zincblende Ge0.5Si0.5, chromium incorporated on the germanium sublattice, ordered supercell, q = 0, 2 unpaired spins, defect density 1e20 cm⁻³; PBEsol (partly with r²SCAN force constants) + T-matrix and Boltzmann transport (remark: the same calculation in r2SCAN missed its lab check; leaves out scattering by the defect's spin or reorientation; from a small supercell, whose images affect the defect strongly; the real, disordered material conducts heat much less well); avg. phonon-defect scattering rate (ΔM only, f = 0.5 THz) 0.00096 ns⁻¹; avg. phonon-defect scattering rate (ΔM only, f = 1 THz) 0.016 ns⁻¹; avg. phonon-defect scattering rate (ΔM only, f = 1.5 THz) 0.097 ns⁻¹; avg. phonon-defect scattering rate (ΔM only, f = 2 THz) 0.48 ns⁻¹; avg. phonon-defect scattering rate (ΔM only, f = 3 THz) 7.0 ns⁻¹; avg. phonon-defect scattering rate (ΔM only, f = 4 THz) 12 ns⁻¹
MgO (space group Fm-3m), B on Mg's site, charge +1, B relaxed off the site, no free-carrier scattering, 1e20 defects/cm³; r²SCAN + T-matrix and Boltzmann transport (remark: this method missed its lab check on dopants that give free carriers); avg. phonon-defect scattering rate (ΔM only, f = 2 THz) 0.026 ns⁻¹; avg. phonon-defect scattering rate (ΔM only, f = 3 THz) 0.13 ns⁻¹; avg. phonon-defect scattering rate (ΔM only, f = 4 THz) 0.43 ns⁻¹; avg. phonon-defect scattering rate (ΔM only, f = 6 THz) 2.2 ns⁻¹; avg. phonon-defect scattering rate (ΔM only, f = 8 THz) 8.9 ns⁻¹; avg. phonon-defect scattering rate (ΔM only, f = 12 THz) 15 ns⁻¹
wurtzite aluminum nitride, arsenic incorporated on the nitrogen sublattice, charge state +1, 1 unpaired electron, free-carrier scattering neglected, defect concentration 1 × 10²⁰ cm⁻³; PBEsol (partly with r²SCAN force constants) + T-matrix and Boltzmann transport (remark: the same calculation in r2SCAN missed its lab check on dopants that give free carriers; leaves out scattering by the defect's spin or reorientation; from a small supercell, whose images affect the defect strongly; sensitive to a small gap between the defect's levels); avg. phonon-defect scattering rate (ΔM only, f = 2 THz) 0.83 ns⁻¹; avg. phonon-defect scattering rate (ΔM only, f = 3 THz) 5.8 ns⁻¹; avg. phonon-defect scattering rate (ΔM only, f = 4 THz) 32 ns⁻¹; avg. phonon-defect scattering rate (ΔM only, f = 6 THz) 160 ns⁻¹; avg. phonon-defect scattering rate (ΔM only, f = 8 THz) 60 ns⁻¹; avg. phonon-defect scattering rate (ΔM only, f = 12 THz) 96 ns⁻¹
cubic BAs (space group F-43m), N on As's site, neutral, 1e20 defects/cm³; r²SCAN + T-matrix and Boltzmann transport (remark: this method missed its lab check); avg. phonon-defect scattering rate (ΔM only, f = 1.5 THz) 0.14 ns⁻¹; avg. phonon-defect scattering rate (ΔM only, f = 2 THz) 0.42 ns⁻¹; avg. phonon-defect scattering rate (ΔM only, f = 3 THz) 2.0 ns⁻¹; avg. phonon-defect scattering rate (ΔM only, f = 4 THz) 6.7 ns⁻¹; avg. phonon-defect scattering rate (ΔM only, f = 6 THz) 38 ns⁻¹; avg. phonon-defect scattering rate (ΔM only, f = 8 THz) 61 ns⁻¹
4H-silicon carbide, manganese incorporated on the silicon sublattice, 4H polytype, quasi-cubic Si site, q = +1, spin moment 2 μB, defect density 1e20 cm⁻³, without phonon-carrier scattering; r²SCAN + T-matrix and Boltzmann transport (remark: this method missed its lab check on dopants that give free carriers; leaves out scattering by the defect's spin or reorientation); avg. phonon-defect scattering rate (ΔM only, f = 2 THz) 0.070 ns⁻¹; avg. phonon-defect scattering rate (ΔM only, f = 3 THz) 0.41 ns⁻¹; avg. phonon-defect scattering rate (ΔM only, f = 4 THz) 1.6 ns⁻¹; avg. phonon-defect scattering rate (ΔM only, f = 6 THz) 18 ns⁻¹; avg. phonon-defect scattering rate (ΔM only, f = 8 THz) 100 ns⁻¹; avg. phonon-defect scattering rate (ΔM only, f = 12 THz) 42 ns⁻¹
monoclinic gallia, titanium incorporated on the gallium sublattice, octahedral Ga position, defect charge +1, N_defect = 1 x 10^20 cm^-3, carrier scattering of phonons omitted; PBEsol (partly with r²SCAN force constants) + T-matrix and Boltzmann transport (remark: the same calculation in r2SCAN missed its lab check on dopants that give free carriers; the change in the bonds probably reaches beyond the atoms calculated; the longest shear waves are probably too slow); avg. phonon-defect scattering rate (ΔM only, f = 1 THz) 0.0089 ns⁻¹
monoclinic zirconium oxide (space group No. 14), antimony incorporated on the zirconium sublattice, charge state +1, free-carrier scattering neglected, defect concentration 1 × 10²⁰ cm⁻³; PBEsol (partly with r²SCAN force constants) + T-matrix and Boltzmann transport (remark: the same calculation in r2SCAN missed its lab check on dopants that give free carriers; the host's anharmonic force constants fit less well than usual); avg. phonon-defect scattering rate (ΔM only, f = 1.5 THz) 0.066 ns⁻¹; avg. phonon-defect scattering rate (ΔM only, f = 2 THz) 0.24 ns⁻¹; avg. phonon-defect scattering rate (ΔM only, f = 3 THz) 2.3 ns⁻¹; avg. phonon-defect scattering rate (ΔM only, f = 4 THz) 7.7 ns⁻¹; avg. phonon-defect scattering rate (ΔM only, f = 6 THz) 7.7 ns⁻¹; avg. phonon-defect scattering rate (ΔM only, f = 8 THz) 9.0 ns⁻¹
germanium-I, substitutional platinum, neutral defects at 1e20 cm⁻³; r²SCAN + T-matrix and Boltzmann transport (remark: this method missed its lab check; rough, as its electronic state depends on the k-points); avg. phonon-defect scattering rate (ΔM only, f = 0.5 THz) 0.033 ns⁻¹; avg. phonon-defect scattering rate (ΔM only, f = 1 THz) 0.78 ns⁻¹; avg. phonon-defect scattering rate (ΔM only, f = 1.5 THz) 11 ns⁻¹; avg. phonon-defect scattering rate (ΔM only, f = 2 THz) 65 ns⁻¹; avg. phonon-defect scattering rate (ΔM only, f = 3 THz) 23 ns⁻¹; avg. phonon-defect scattering rate (ΔM only, f = 4 THz) 9.6 ns⁻¹
zinc-blende BP (space group F-43m), Cr on B's site, charge +1, 2 unpaired electrons, no free-carrier scattering, 1e20 defects/cm³; PBEsol (partly with r²SCAN force constants) + T-matrix and Boltzmann transport (remark: the same calculation in r2SCAN missed its lab check on dopants that give free carriers; leaves out scattering by the defect's spin or reorientation; from a small supercell, whose images affect the defect strongly); avg. phonon-defect scattering rate (ΔM only, f = 1.5 THz) 0.072 ns⁻¹; avg. phonon-defect scattering rate (ΔM only, f = 2 THz) 0.25 ns⁻¹; avg. phonon-defect scattering rate (ΔM only, f = 3 THz) 1.7 ns⁻¹; avg. phonon-defect scattering rate (ΔM only, f = 4 THz) 8.3 ns⁻¹; avg. phonon-defect scattering rate (ΔM only, f = 6 THz) 130 ns⁻¹; avg. phonon-defect scattering rate (ΔM only, f = 8 THz) 69 ns⁻¹
monoclinic HfO2 (space group P21/c), C on O's site, threefold O site, charge +4, C relaxed off the site, like an interstitial beside a vacancy, no free-carrier scattering, 1e20 defects/cm³; PBEsol (partly with r²SCAN force constants) + T-matrix and Boltzmann transport (remark: the same calculation in r2SCAN missed its lab check on dopants that give free carriers; the host's anharmonic force constants fit less well than usual); avg. phonon-defect scattering rate (ΔM only, f = 1.5 THz) 0.00064 ns⁻¹; avg. phonon-defect scattering rate (ΔM only, f = 2 THz) 0.0019 ns⁻¹; avg. phonon-defect scattering rate (ΔM only, f = 3 THz) 0.011 ns⁻¹; avg. phonon-defect scattering rate (ΔM only, f = 4 THz) 0.070 ns⁻¹; avg. phonon-defect scattering rate (ΔM only, f = 6 THz) 1.1 ns⁻¹; avg. phonon-defect scattering rate (ΔM only, f = 8 THz) 16 ns⁻¹
zinc-blende AlP (space group F-43m), Zn on Al's site, charge -1, no free-carrier scattering, 1e20 defects/cm³; PBEsol (partly with r²SCAN force constants) + T-matrix and Boltzmann transport (remark: the same calculation in r2SCAN missed its lab check on dopants that give free carriers); avg. phonon-defect scattering rate (ΔM only, f = 1 THz) 0.095 ns⁻¹; avg. phonon-defect scattering rate (ΔM only, f = 1.5 THz) 0.64 ns⁻¹; avg. phonon-defect scattering rate (ΔM only, f = 2 THz) 3.2 ns⁻¹; avg. phonon-defect scattering rate (ΔM only, f = 3 THz) 63 ns⁻¹; avg. phonon-defect scattering rate (ΔM only, f = 4 THz) 41 ns⁻¹; avg. phonon-defect scattering rate (ΔM only, f = 6 THz) 25 ns⁻¹
BN (space group F-43m), Mg on B's site, charge -1, no free-carrier scattering, 1e20 defects/cm³; HSE06 (partly with r²SCAN force constants) + T-matrix and Boltzmann transport (remark: the same calculation in r2SCAN missed its lab check on dopants that give free carriers); avg. phonon-defect scattering rate (ΔM only, f = 3 THz) 0.026 ns⁻¹; avg. phonon-defect scattering rate (ΔM only, f = 4 THz) 0.087 ns⁻¹; avg. phonon-defect scattering rate (ΔM only, f = 6 THz) 0.53 ns⁻¹; avg. phonon-defect scattering rate (ΔM only, f = 8 THz) 2.2 ns⁻¹; avg. phonon-defect scattering rate (ΔM only, f = 12 THz) 29 ns⁻¹; avg. phonon-defect scattering rate (ΔM only, f = 16 THz) 69 ns⁻¹
carbon (space group No. 227), substitutional hafnium, neutral defects at 1e20 cm⁻³; HSE06 (partly with r²SCAN force constants) + T-matrix and Boltzmann transport (remark: the same calculation in r2SCAN missed its lab check; from a small supercell, whose images affect the defect strongly); avg. phonon-defect scattering rate (ΔM only, f = 4 THz) 21 ns⁻¹; avg. phonon-defect scattering rate (ΔM only, f = 6 THz) 1200 ns⁻¹; avg. phonon-defect scattering rate (ΔM only, f = 8 THz) 290 ns⁻¹; avg. phonon-defect scattering rate (ΔM only, f = 12 THz) 79 ns⁻¹; avg. phonon-defect scattering rate (ΔM only, f = 16 THz) 56 ns⁻¹; avg. phonon-defect scattering rate (ΔM only, f = 24 THz) 75 ns⁻¹
beta-silicon nitride, iron incorporated on the silicon sublattice, defect conc. 1E20/cm3, q = -2, 4 unpaired e⁻, excl. free-carrier scattering; PBEsol (partly with r²SCAN force constants) + T-matrix and Boltzmann transport (remark: the same calculation in r2SCAN missed its lab check on dopants that give free carriers; leaves out scattering by the defect's spin or reorientation; this method makes the pure crystal's conductivity far too high; sensitive to a small gap between the defect's levels); avg. phonon-defect scattering rate (ΔM only, f = 2 THz) 0.17 ns⁻¹; avg. phonon-defect scattering rate (ΔM only, f = 3 THz) 1.2 ns⁻¹; avg. phonon-defect scattering rate (ΔM only, f = 4 THz) 3.2 ns⁻¹; avg. phonon-defect scattering rate (ΔM only, f = 6 THz) 32 ns⁻¹; avg. phonon-defect scattering rate (ΔM only, f = 8 THz) 38 ns⁻¹; avg. phonon-defect scattering rate (ΔM only, f = 12 THz) 33 ns⁻¹
bixbyite In2O3 (space group Ia-3), Ti on In's site, C2-symmetric In site, charge +1, no free-carrier scattering, 1e20 defects/cm³; HSE06 (partly with r²SCAN force constants) + T-matrix and Boltzmann transport (remark: the same calculation in r2SCAN missed its lab check on dopants that give free carriers); avg. phonon-defect scattering rate (ΔM only, f = 0.5 THz) 0.0049 ns⁻¹; avg. phonon-defect scattering rate (ΔM only, f = 1 THz) 0.075 ns⁻¹; avg. phonon-defect scattering rate (ΔM only, f = 1.5 THz) 0.37 ns⁻¹; avg. phonon-defect scattering rate (ΔM only, f = 2 THz) 1.1 ns⁻¹; avg. phonon-defect scattering rate (ΔM only, f = 3 THz) 6.3 ns⁻¹; avg. phonon-defect scattering rate (ΔM only, f = 4 THz) 25 ns⁻¹
zincblende aluminum arsenide, beryllium incorporated on the aluminum sublattice, charge state -1, free-carrier scattering neglected, defect concentration 1 × 10²⁰ cm⁻³; r²SCAN + T-matrix and Boltzmann transport (remark: this method missed its lab check on dopants that give free carriers); avg. phonon-defect scattering rate (ΔM only, f = 0.5 THz) 0.00089 ns⁻¹; avg. phonon-defect scattering rate (ΔM only, f = 1 THz) 0.015 ns⁻¹; avg. phonon-defect scattering rate (ΔM only, f = 1.5 THz) 0.088 ns⁻¹; avg. phonon-defect scattering rate (ΔM only, f = 2 THz) 0.36 ns⁻¹; avg. phonon-defect scattering rate (ΔM only, f = 3 THz) 3.6 ns⁻¹; avg. phonon-defect scattering rate (ΔM only, f = 4 THz) 5.5 ns⁻¹